When a neutral missing O atom in La₂LiSbO₆ (space group P2₁/c) is calculated with r2SCAN, the ΔM_tot per vacancy is 0.00 μB. We ran r2SCAN on a neutral missing O atom in Nb₃₈TaO₄₀ (space group P1) and found that its ΔM_tot per vacancy is 0.00 μB. When a neutral missing Te atom in BiLiTe₂ (space group R-3m) is calculated with r2SCAN+rVV10, the ΔM_tot per vacancy is 0.00 μB. When a neutral missing Zn atom in Al₄Zn₅S₁₁ (space group P1) is calculated with r2SCAN, the ΔM_tot per vacancy is 0.00 μB. When a neutral missing O atom in Ir₃HfLa₄O₁₄ (space group R-3m) is calculated with r2SCAN, the ΔM_tot per vacancy is 0.32 μB. We ran r2SCAN on a neutral missing S atom in Ba₇Ge₂S₆ (space group Imm2) and found that its ΔM_tot per vacancy is 0.00 μB. We ran r2SCAN on a neutral missing Hf atom in InPt₁₂Hf₃ (space group P4/mmm) and found that its ΔM_tot per vacancy is 0.00 μB. We ran r2SCAN on a neutral Al vacancy in MnAlN2 (space group I-42d) and found that its ΔM_tot per vacancy is 2.09 μB. We ran r2SCAN on a neutral missing Zn atom in tetragonal zinc diphosphide and found that its ΔM_tot per vacancy is 2 μB. When a neutral missing O atom in Ti₂Mn₂Sr₃BaO₁₂ (space group Pmmm) is calculated with r2SCAN, the ΔM_tot per vacancy is 0.00 μB. When a neutral missing N atom in YLu₃N₄ (space group P6₃/mmc) is calculated with r2SCAN, the ΔM_tot per vacancy is 0.00 μB. We ran r2SCAN on a neutral missing Al atom in Al₈HfC₇ (space group R-3m) and found that its ΔM_tot per vacancy is 1.19 μB. We ran r2SCAN on a neutral missing O atom in potassium plumbite (K₂PbO₂) (space group P-1) and found that its ΔM_tot per vacancy is 0.00 μB. We ran r2SCAN on a neutral missing Nb atom in A15 InNb₃ and found that its ΔM_tot per vacancy is 0.00 μB. When a neutral O vacancy in BaLaMgAsO6 (space group F-43m) is calculated with r2SCAN, the ΔM_tot per vacancy is 0.00 μB. When a neutral N vacancy in Li24Hf12AsN23 (space group R3) is calculated with r2SCAN, the ΔM_tot per vacancy is 0.00 μB. When a neutral missing O atom in Ir₃BiPb₂O₁₁ (space group Pn-3) is calculated with r2SCAN, the ΔM_tot per vacancy is 0.14 μB. When a neutral Bi vacancy in Bi5As11O23 (space group P1) is calculated with r2SCAN, the ΔM_tot per vacancy is 1 μB. We ran HSE06 on a neutral missing O atom in NbCsTeO₆ (space group Imma) and found that its ΔM_tot per vacancy is 0.00 μB. We ran r2SCAN on a neutral Zn vacancy in ZnSiP2 (space group P-4m2) (remark: unsure) and found that its ΔM_tot per vacancy is 0.00 μB. When a neutral missing Pb atom in BiPb₂KSe₂S₂ (space group C2/m) is calculated with r2SCAN+rVV10, the ΔM_tot per vacancy is 0.00 μB. When a neutral missing O atom in WTaRu₂O₈ (space group Imm2) is calculated with r2SCAN, the ΔM_tot per vacancy is -0.01 μB. We ran r2SCAN+rVV10 on a neutral missing Se atom in ordered Mg₀.₅Cd₀.₅Se (space group I-42d) and found that its ΔM_tot per vacancy is 0.00 μB. We ran r2SCAN on a neutral missing O atom in Ti₈ScNi₄Mg₃O₂₄ (space group R3) and found that its ΔM_tot per vacancy is 0.00 μB. When a neutral missing Y atom in MgY₂Te₄ (space group Pnma) is calculated with r2SCAN+rVV10, the ΔM_tot per vacancy is 1.71 μB. When a neutral missing Cu atom in ReTi₂Cu₆Cs₃Te₄Se₈ (space group P1) is calculated with r2SCAN, the ΔM_tot per vacancy is 0.93 μB. We ran r2SCAN on a neutral missing Mn atom in Co₈Mn₃Si₅ (space group Pm-3m) and found that its ΔM_tot per vacancy is -6.48 μB. When a neutral missing O atom in VTi₂HfO₆ (space group R3) is calculated with r2SCAN, the ΔM_tot per vacancy is 0.00 μB. When a neutral missing N atom in TiLi₂N₂ (space group Ibca) is calculated with r2SCAN (remark: unsure), the ΔM_tot per vacancy is 0.00 μB. When a neutral missing O atom in Cd₇Ag₂₄O₃₂ (space group I23) is calculated with r2SCAN, the ΔM_tot per vacancy is 0.00 μB. When a neutral missing Ba atom in PdBa₂H₄ (space group Pnma) is calculated with r2SCAN+rVV10, the ΔM_tot per vacancy is 0.00 μB. When a neutral missing C atom in TaHfC₂ (space group P6₃/mmc) is calculated with r2SCAN, the ΔM_tot per vacancy is 0.00 μB.